{"formula": "InScY₂N₄", "sg": "Cmmm", "case": "under 4 GPa", "xc": "vdW-DF", "V/N [Å³/atom]": 13.8}